{"formula": "the reaction Ru(CH2CHCHCH2)(PhEt)* → Ru(PhEt)* + CH2CHCHCH2* on Ru(0001) precovered with 7.5 CO per nm²", "case": "1.59 nm² cell, PhEt: ethylbenzene", "xc": "harmonic transition-state theory on rev-vdW-DF2", "remark": "this method missed its lab check on clean surfaces' barriers; an adsorbate's ring lies on the surface, and has nearly left its metal; an adsorbed state may be short-lived; a lower path may have been missed; only an estimate, as no saddle converged; may be too fast, as any rise to the separated fragments isn't counted", "log10(kf/s⁻¹) at 200 °C": -2.9, "log10(kf/s⁻¹) at 300 °C": 0.7, "log10(kf/s⁻¹) at 400 °C": 3.2}
{"formula": "CH₃C(CH)C(CH)CH₃* → CH₃C(C)C(CH)CH₃* + H* on Al/Ru-terminated RuAl(110)", "xc": "harmonic transition-state theory on RPBE//rev-vdW-DF2", "log10(kf/s⁻¹) at 200 °C": 12.6, "log10(kf/s⁻¹) at 300 °C": 12.7, "log10(kf/s⁻¹) at 400 °C": 12.8, "common logarithm of the rate constant of the back reaction in s⁻¹ per site, at 300 °C and unit coverages": 8.2}
{"formula": "elementary step CH₂NH₂* + * → CH₂NH* + H* on Ni₂Al₃(101̄1) with Al termination", "xc": "harmonic transition-state theory on rev-vdW-DF2", "remark": "this method missed its lab check on barriers", "log10(kf/s⁻¹) at 200 °C": 4.3, "log10(kf/s⁻¹) at 300 °C": 5.9, "log10(kf/s⁻¹) at 400 °C": 7.0, "common logarithm of the rate constant of the back reaction in s⁻¹ per site, at 300 °C and unit coverages": 1.6}
{"formula": "reaction Rh(acac)(cod)* → Rh(cyclo[CH2CH2CHCHCH2CHCHCH])(acac)* + H* on Rh(211) precovered with 7.3 CO per nm²", "case": "1.78 nm² cell, acac: acetylacetonate, cod: 1,5-cyclooctadiene", "xc": "harmonic transition-state theory on RPBE//rev-vdW-DF2", "remark": "may be too fast, as any rise to the separated fragments isn't counted; the reactant is unbound in this method, so this means little", "log10(kf/s⁻¹) at 200 °C": -9.7, "log10(kf/s⁻¹) at 300 °C": -5.9, "log10(kf/s⁻¹) at 400 °C": -3.2}
{"formula": "the reaction H2* → 2 H* on Al-terminated NiAl(100)", "xc": "harmonic transition-state theory on optB88-vdW//rev-vdW-DF2", "remark": "the same calculation in rev-vdW-DF2 missed its lab check on barriers", "log10(kf/s⁻¹) at 200 °C": 8.0, "log10(kf/s⁻¹) at 300 °C": 8.3, "log10(kf/s⁻¹) at 400 °C": 8.5, "common logarithm of the rate constant of the back reaction in s⁻¹ per site, at 300 °C and unit coverages": 2.2, "log10 of the reactive sticking coefficient at 300 °C": -2.8}
{"formula": "reaction Zr(CH3O)(MeCp)* → Zr(MeCp)* + CH3O* on Si-terminated ZrSi2(021) (axes c < a < b)", "xc": "harmonic transition-state theory on RPBE//rev-vdW-DF2", "log10(kf/s⁻¹) at 200 °C": 8.6, "log10(kf/s⁻¹) at 300 °C": 9.4, "log10(kf/s⁻¹) at 400 °C": 10.0, "common logarithm of the rate constant of the back reaction in s⁻¹ per site, at 300 °C and unit coverages": 4.9}
{"formula": "the reaction Hf(N(CH3)2)4(NH)* + H* → Hf(N(CH3)2)3(NH)* + HN(CH3)2* on Hf/N-terminated HfN(100)", "xc": "harmonic transition-state theory on rev-vdW-DF2", "remark": "this method missed its lab check on barriers; a much lower path may exist", "log₁₀(k1/s⁻¹), forward step, per site with θ = 1 for each adsorbed reactant, T = 200 °C": -7.5, "log₁₀(k1/s⁻¹), forward step, per site with θ = 1 for each adsorbed reactant, T = 300 °C": -3.9, "log₁₀(k1/s⁻¹), forward step, per site with θ = 1 for each adsorbed reactant, T = 400 °C": -1.4, "common logarithm of the rate constant of the back reaction in s⁻¹ per site, at 300 °C and unit coverages": -2.6}
{"formula": "N(CH₃)₂* → CH₃NCH₂* + H* on Si/Ti-terminated Ti₅Si₃(0001)", "xc": "harmonic transition-state theory on optB88-vdW//rev-vdW-DF2", "remark": "the same calculation in rev-vdW-DF2 missed its lab check on barriers; the program warned about an electronic state; the saddle has no imaginary mode on a rigid slab; the saddle is mainly another motion than the bond's breaking", "log10(kf/s⁻¹) at 200 °C": 5.6, "log10(kf/s⁻¹) at 300 °C": 6.8, "log10(kf/s⁻¹) at 400 °C": 7.7, "common logarithm of the rate constant of the back reaction in s⁻¹ per site, at 300 °C and unit coverages": -5.0}
{"formula": "the reaction HCOOH* → COOH* + H* on Ir(111) precovered with 3.9 CO per nm²", "case": "1.03 nm² cell", "xc": "harmonic transition-state theory on r2SCAN+rVV10//rev-vdW-DF2", "remark": "the same calculation in rev-vdW-DF2 missed its lab check on clean surfaces' barriers", "log10(kf/s⁻¹) at 200 °C": 5.3, "log10(kf/s⁻¹) at 300 °C": 6.6, "log10(kf/s⁻¹) at 400 °C": 7.5, "common logarithm of the rate constant of the back reaction in s⁻¹ per site, at 300 °C and unit coverages": 0.9}
{"formula": "the reaction SiH3CH3* → SiH2CH3* + H* on Si-terminated C54-TiSi2(111) precovered with 8.8 Si per nm²", "case": "1.36 nm² cell", "xc": "harmonic transition-state theory on RPBE//rev-vdW-DF2", "remark": "the reactant is unbound in this method, so this means little", "log10(kf/s⁻¹) at 200 °C": 1.8, "log10(kf/s⁻¹) at 300 °C": 3.5, "log10(kf/s⁻¹) at 400 °C": 4.7}
{"formula": "ZrI₄* dissociation to ZrI₃* + I* on the (110) face of Al-terminated D0₂₃ (ZrAl3-type) ZrAl₃", "xc": "harmonic transition-state theory on rev-vdW-DF2", "remark": "this method missed its lab check on barriers", "log10(kf/s⁻¹) at 200 °C": 6.8, "log10(kf/s⁻¹) at 300 °C": 7.9, "log10(kf/s⁻¹) at 400 °C": 8.6, "common logarithm of the rate constant of the back reaction in s⁻¹ per site, at 300 °C and unit coverages": 7.8, "log10 of the reactive sticking coefficient at 300 °C": 0.0}
{"formula": "surface reaction BH₂_ads → BH_ads + H_ads on single-crystal Pt(111)", "xc": "harmonic transition-state theory on rev-vdW-DF2", "remark": "this method missed its lab check on barriers; no saddle was found on the path", "log10(kf/s⁻¹) at 200 °C": 13.0, "log10(kf/s⁻¹) at 300 °C": 13.1, "log10(kf/s⁻¹) at 400 °C": 13.1, "common logarithm of the rate constant of the back reaction in s⁻¹ per site, at 300 °C and unit coverages": 6.5}
{"formula": "reaction NiCp(NO)* → Ni(cyclo[CCHCHCHCH])(NO)* + H* on Ni/Si-terminated NiSi(111) precovered with 5.2 CH3 per nm²", "case": "1.16 nm² surface supercell", "xc": "harmonic transition-state theory on RPBE//rev-vdW-DF2", "remark": "the layer rearranges into a higher form than its reference, and a lower one may exist; an adsorbed state may be short-lived; the barrier may be too high, as the path starts above the reactants' lowest state; may be too fast, as any rise to the separated fragments isn't counted; the reactant is unbound in this method, so this means little", "log10(kf/s⁻¹) at 200 °C": -4.6, "log10(kf/s⁻¹) at 300 °C": -1.5, "log10(kf/s⁻¹) at 400 °C": 0.6}
{"formula": "CHOH* → HCO* + H* on θ-CuAl₂(101) (Al/Cu-terminated)", "xc": "harmonic transition-state theory on RPBE//rev-vdW-DF2", "log10(kf/s⁻¹) at 200 °C": 6.2, "log10(kf/s⁻¹) at 300 °C": 7.4, "log10(kf/s⁻¹) at 400 °C": 8.3}
{"formula": "SiHI* → SiI* + H* on the Mo/Si-terminated (110) surface of tetragonal MoSi₂", "xc": "harmonic transition-state theory on optB88-vdW//rev-vdW-DF2", "remark": "the same calculation in rev-vdW-DF2 missed its lab check on barriers; only an estimate, as no saddle converged; further bonds break past the saddle", "log10(kf/s⁻¹) at 200 °C": 12.8, "log10(kf/s⁻¹) at 300 °C": 12.7, "log10(kf/s⁻¹) at 400 °C": 12.7, "common logarithm of the rate constant of the back reaction in s⁻¹ per site, at 300 °C and unit coverages": 11.1}
{"formula": "SiH₃N(CH₃)₂* → SiH₂N(CH₃)₂* + H* on Co/Si-terminated CoSi(100) with 3.4 preadsorbed N(CH₃)₂ per nm²", "case": "1.17 nm² surface supercell", "xc": "harmonic transition-state theory on rev-vdW-DF2", "remark": "this method missed its lab check on clean surfaces' barriers; the layer rearranges into a higher form than its reference, and a lower one may exist; it may split as it lands; may be too fast, as any rise to the separated fragments isn't counted", "log10(kf/s⁻¹) at 200 °C": 13.0, "log10(kf/s⁻¹) at 300 °C": 13.0, "log10(kf/s⁻¹) at 400 °C": 13.1}
{"formula": "the reaction CHNH* → CH* + NH* on Sc/Si-terminated ScSi(010) (axes c < a < b)", "xc": "harmonic transition-state theory on optB88-vdW//rev-vdW-DF2", "remark": "the same calculation in rev-vdW-DF2 missed its lab check on barriers", "log10(kf/s⁻¹) at 200 °C": 2.0, "log10(kf/s⁻¹) at 300 °C": 4.0, "log10(kf/s⁻¹) at 400 °C": 5.4, "common logarithm of the rate constant of the back reaction in s⁻¹ per site, at 300 °C and unit coverages": 1.9}
{"formula": "adsorbed CH₃N(CH₃)CHC(CH₃)O splitting into adsorbed N(CH₃)₂ and CH₃C(CH)O on the η2-CuAl(001) slab (Al/Cu-terminated, axes b < c < a)", "xc": "harmonic transition-state theory on RPBE//rev-vdW-DF2", "log10(kf/s⁻¹) at 200 °C": 8.4, "log10(kf/s⁻¹) at 300 °C": 9.3, "log10(kf/s⁻¹) at 400 °C": 9.9, "common logarithm of the rate constant of the back reaction in s⁻¹ per site, at 300 °C and unit coverages": -0.6}
{"formula": "reaction TaCp2(NH)* → TaCp2N* + H* on N-terminated ε-TaN(10-11)", "xc": "harmonic transition-state theory on r2SCAN+rVV10//rev-vdW-DF2", "remark": "the same calculation in rev-vdW-DF2 missed its lab check on barriers", "log10(kf/s⁻¹) at 200 °C": -1.3, "log10(kf/s⁻¹) at 300 °C": 1.3, "log10(kf/s⁻¹) at 400 °C": 3.1}
{"formula": "dissociation of surface-bound cyclo[CH₂CH₂CH₂CH₂CH₂CH] into cyclo[CH₂CH₂CH₂CH₂CHCH]* and H* on Mo₅Si₃(110) terminated by Si", "xc": "harmonic transition-state theory on optB88-vdW//rev-vdW-DF2", "remark": "the same calculation in rev-vdW-DF2 missed its lab check on barriers; the barrier may be too low, as DFT didn't follow the whole path", "log10(kf/s⁻¹) at 200 °C": 1.7, "log10(kf/s⁻¹) at 300 °C": 3.6, "log10(kf/s⁻¹) at 400 °C": 5.0, "common logarithm of the rate constant of the back reaction in s⁻¹ per site, at 300 °C and unit coverages": -0.2}
{"formula": "reaction Al(CH3)3* → Al(CH3)2* + CH3* on Al-terminated γ-TiAl(110) precovered with 6.6 I per nm²", "case": "1.37 nm² surface supercell", "xc": "harmonic transition-state theory on rev-vdW-DF2", "remark": "this method missed its lab check on clean surfaces' barriers; the surface itself rearranges; the saddle has no imaginary mode on a rigid slab; the layer rearranges into a higher form than its reference, and a lower one may exist; may include a further rebuilding of the surface; getting through the layer probably has a higher barrier; may be too fast, as any rise to the separated fragments isn't counted", "log10(kf/s⁻¹) at 200 °C": -9.1, "log10(kf/s⁻¹) at 300 °C": -5.9, "log10(kf/s⁻¹) at 400 °C": -3.7}
{"formula": "reaction Ru(Me-amd)2(CO)2* → Ru(Me-amd)(CO)2* + Me-amd* on Ru/Si-terminated CsCl-type RuSi(110)", "case": "Me-amd: N,N'-dimethylacetamidinate", "xc": "harmonic transition-state theory on optB88-vdW//rev-vdW-DF2", "remark": "the same calculation in rev-vdW-DF2 missed its lab check on barriers; the path may rise further; only an estimate, as no saddle converged", "log10(kf/s⁻¹) at 200 °C": 7.4, "log10(kf/s⁻¹) at 300 °C": 8.2, "log10(kf/s⁻¹) at 400 °C": 8.8, "common logarithm of the rate constant of the back reaction in s⁻¹ per site, at 300 °C and unit coverages": -12.2, "log10 of the reactive sticking coefficient at 300 °C": -2.3}
{"formula": "loss of CH₃ from adsorbed Ti(CH₃)Cl₃, giving TiCl₃* and CH₃*, on Al-terminated Al₃Ti(110) already carrying 3.6 CH₃CH(CH₂)CH₃ per nm²", "case": "1.4 nm² surface supercell", "xc": "harmonic transition-state theory on optB88-vdW//rev-vdW-DF2", "remark": "the same calculation in rev-vdW-DF2 missed its lab check on clean surfaces' barriers; the barrier may be too high, as the path starts above the reactants' lowest state; the layer rearranges into a higher form than its reference, and a lower one may exist; a lower path may have been missed; DFT didn't follow the whole path; may be too fast, as any rise to the separated fragments isn't counted", "log10(kf/s⁻¹) at 200 °C": -1.3, "log10(kf/s⁻¹) at 300 °C": 0.8, "log10(kf/s⁻¹) at 400 °C": 2.4, "log₁₀ of the reaction probability per gas-surface collision at 300 °C, without blocking by the layer": -9.1}
{"formula": "reaction Sc(Me-amd)Cp2* → Sc(Me-amd)(Cp)* + (Cp)* on Al/Sc-terminated Al3Sc(111)", "case": "Me-amd: N,N'-dimethylacetamidinate", "xc": "harmonic transition-state theory on rev-vdW-DF2", "remark": "this method missed its lab check on barriers; no saddle, as the path falls straight to the products", "log10(kf/s⁻¹) at 200 °C": 10.1, "log10(kf/s⁻¹) at 300 °C": 10.2, "log10(kf/s⁻¹) at 400 °C": 10.2, "common logarithm of the rate constant of the back reaction in s⁻¹ per site, at 300 °C and unit coverages": 0.1, "log10 of the reactive sticking coefficient at 300 °C": 0.0}